Simulation summary

r2SCAN+rVV10 gives a Ni(Ir) (q = 0) center in Ti3Ir2NiInAl2 in #38 (27-atom cell) a DOS within ~0.4 eV of EF of 0.435 states/eV per atom.
OFR2 gives Ga substituting for Si (next to 1 Si, 5 Ti and 3 Zr) in Zr2Ti3Si4 in P21/c (1 in 16) (remark: doubtful: it includes the strain energy of another functional's geometry) a substitution energy E_sub of 0.85 eV.